DFT results

Within rev-vdW-DF2, the CHCHCHCH(CH)O/Mo(111) adsorption system is found to have a net atoms-in-molecules (AIM) charge of the adsorbate of -2.28 e, an adsorption-induced work function change at a coverage of one adsorbate per 1.2 nm² of -0.20 eV and a harmonic ν_max of the adsorbate of 2977 cm⁻¹. Within rev-vdW-DF2, SiFI adsorbed on the (131) surface of C54-phase TiSi2 with mixed Si/Ti termination (lattice parameters a < b < c) (remark: some starts fell apart, so it may be short-lived) is found to have a net atoms-in-molecules (AIM) charge of the adsorbate of -0.67 e, an adsorption-induced work function change at a coverage of one adsorbate per 1.11 nm² of 0.20 eV and a harmonic ν_max of the adsorbate of 502 cm⁻¹. CCN* on Al-terminated RuAl(100) was studied in rev-vdW-DF2, where its net atoms-in-molecules (AIM) charge of the adsorbate equals -2.16 e, its adsorption-induced work function change at a coverage of one adsorbate per 1.07 nm² equals 0.77 eV and its harmonic ν_max of the adsorbate equals 1881 cm⁻¹. Within r2SCAN+rVV10, HfCl4 adsorbed on zinc-blende ZnS(110), with one H2S for each top Zn, a third of them split into SH and H (molecularly adsorbed at 0.82 per nm²) (remark: at best metastable, as a reacted form is lower in r2SCAN+rVV10) is found to have a net QTAIM charge of the adsorbate of -0.09 e and a VL shift upon adsorption of 0.74 eV. the CCH2CH2C/Ir(211) adsorption system was studied in rev-vdW-DF2, where its net atoms-in-molecules (AIM) charge of the adsorbate equals -0.43 e, its adsorption-induced work function change at a coverage of one adsorbate per 1.09 nm² equals -0.55 eV and its harmonic ν_max of the adsorbate equals 2962 cm⁻¹. the CCO/Ru(10-15) adsorption system was studied in rev-vdW-DF2, where its net atoms-in-molecules (AIM) charge of the adsorbate equals -1.00 e, its adsorption-induced work function change at a coverage of one adsorbate per 1.35 nm² equals 0.21 eV and its harmonic ν_max of the adsorbate equals 1308 cm⁻¹. Within r2SCAN+rVV10, C2H4 on clean Cu(111) (molecularly adsorbed at 1.14 per nm²) is found to have a net QTAIM charge of the adsorbate of -0.05 e and an adsorbate-induced work-function shift, Δφ of -0.66 eV. Within r2SCAN+rVV10, benzene adsorbed on bare Rh(111) (coverage 1.01 per nm², intact) is found to have a net QTAIM charge of the adsorbate of -0.16 e and an adsorbate-induced work-function shift, Δφ of -1.04 eV. MeNH2 adsorbed on bare NiSi(010), in the setting Pnma, whose b is the shortest axis (molecularly adsorbed at 0.89 per nm²) was studied in r2SCAN+rVV10 (remark: the thin slab distorts; the surface is metastable, as it has a lower form), where its net QTAIM charge of the adsorbate equals -0.03 e and its adsorbate-induced work-function shift, Δφ equals -0.93 eV. cyclo[C(CHCH)CCCHCH] adsorbed on Si-terminated NiSi2(111) was studied in rev-vdW-DF2, where its net atoms-in-molecules (AIM) charge of the adsorbate equals -2.35 e, its adsorption-induced work function change at a coverage of one adsorbate per 1.15 nm² equals -0.36 eV and its harmonic ν_max of the adsorbate equals 3121 cm⁻¹. CF3COOH/anatase-TiO2(101), clean surface (molecularly adsorbed at 0.86 per nm²) was studied in r2SCAN+rVV10, where its net QTAIM charge of the adsorbate equals -0.02 e and its VL shift upon adsorption equals 0.08 eV. Within rev-vdW-DF2, PH* on Si-terminated CoSi2(111) is found to have a net atoms-in-molecules (AIM) charge of the adsorbate of -0.54 e, an adsorption-induced work function change at a coverage of one adsorbate per 1.12 nm² of -0.15 eV and a harmonic ν_max of the adsorbate of 2226 cm⁻¹.